Simulation summary

A neutral Ni-on-Ir antisite defect (Ni_Ir) (next to 9 Ir and 3 Ni) in Ir₃Ni (P-6m2, hexagonal) (36-atom host supercell, Ir-rich regime) was studied in r2SCAN+SOC (remark: doubtful: it includes the strain energy of another functional's geometry), where its formation enthalpy equals -0.3 eV.
A neutral Al-on-Y antisite in YGa2AlN4 (Pmm2) (32-atom cell, from the pure elements) was studied in hybrid DFT (HSE06), where its formation enthalpy equals 0.0 eV.
A neutral vacancy on the Y sublattice (V_Y) in Y₄Si₃ (I-43d, cubic) (28-atom host supercell, Si-rich regime) was studied in vdW-DF (remark: doubtful: it includes the strain energy of another functional's geometry), where its formation enthalpy equals 2.1 eV.
Within DFT (PBEsol), a neutral Pt-on-Ni antisite defect (Pt_Ni) (next to 4 Co and 8 Ni) in CoPtNi₆ (P4/mmm, tetragonal) (vs. pure elements, 32 atoms/cell) is found to have a formation enthalpy of -0.2 eV.